CuFeP (P4/nmm, tetragonal) was studied in rev-vdW-DF2, where its formation energy equals -0.35 eV/atom.
Within PBEsol, PSc₂Se (R3̄m, rhombohedral) is found to have a formation energy of -1.71 eV/atom.
Sr2N2Cl (C2/c) was studied in HSE06, where its formation energy equals -1.16 eV/atom.
SC16 AlAs was studied in LDA (remark: doubtful: it includes the strain energy of another functional's geometry), where its formation energy equals -0.37 eV/atom. Experiment gives AlAs (zincblende, F-43m) a formation enthalpy of -116.3 kJ/mol (300 K).
BiCl₆CsPb (P312, trigonal) was studied in PBEsol+D3(BJ) (remark: doubtful: it includes the strain energy of another functional's geometry), where its formation energy equals -1.37 eV/atom.
Within PET-OMat-S (machine-learned potential), ordered In₀.₂Ga₀.₈N (R3m, rhombohedral) is found to have a formation energy of -0.36 eV/atom.
Ir₂Nb (Cmcm, orthorhombic) was studied in r2SCAN, where its formation energy equals -0.50 eV/atom.
Within PBEsol, CoPt3 (C2/m) is found to have a formation energy of -0.03 eV/atom.